First-principles data

With DFT-r2SCAN, we obtain for A15 IrTi3 a N(E) within ~0.4 eV of E_F of 1.232 states/eV per atom.
Calculations on AgCo3La2Si4 (C222, orthorhombic) with mBEEF yield a N(E) within ~0.4 eV of E_F of 0.489 states/eV per atom, a near-E_F spin polarization of 0.50 % and a maximum local spin moment of 1.395 μB.
With r2SCAN+rVV10, we obtain for Co5Ta3 (Cmmm, orthorhombic) a N(E) within ~0.4 eV of E_F of 0.854 states/eV per atom.
Calculations on Ta2GeSi3 (P4/nmm) (on the lattice of W2GeSi3) with HISS yield a N(E) within ~0.4 eV of E_F of 0.210 states/eV per atom.